DFT results

PET-OMAD-S (machine-learned potential) run on ZrTiGe₂Si₂ (C2) finished: ΔHf = -0.58 eV per atom